[N12] La2CuGa4Al3 in P-4m2 (remark: doubtful: the average over energy may be far from the value at the Fermi level itself, and can even change the other way): DOS within ~0.4 eV of EF = 0.376 states/eV per atom
[r2SCAN meta-GGA] Cd4FeOTeSe3 in P1 (remark: doubtful: the run may have ended in a false, metastable or unconverged electronic or spin state): DOS within ~0.4 eV of EF = 0.280 states/eV per atom, spin polarisation near the Fermi level = -97.42 %
[r2SCAN+SOC] Ta3Nb2Mo2P7 in P3m1, neutral vacancy on the Mo sublattice (site 1 of 2), periodic cell with 42 atoms: DOS within ~0.4 eV of EF = 0.325 states/eV per atom
[r2SCAN+SOC] TiTa2Ru6Al3 in P-3m1: DOS within ~0.4 eV of EF = 0.477 states/eV per atom
[DFT-LDA] MnFeAl12 in Amm2: DOS within ~0.4 eV of EF = 0.310 states/eV per atom
[HSE12s] Y2AuCuSi2 in P-6m2: DOS within ~0.4 eV of EF = 0.305 states/eV per atom
[SCAN+rVV10] Nb2MoSe6 in P-1: DOS within ~0.4 eV of EF = 0.331 states/eV per atom
[r2SCAN meta-GGA] IrIn6Se2S in P1, Sn replacing In (site 6 of 6), 16.7% Sn substitution (remark: doubtful: the average over energy may be far from the value at the Fermi level itself, and can even change the other way): DOS within ~0.4 eV of EF = 0.119 states/eV per atom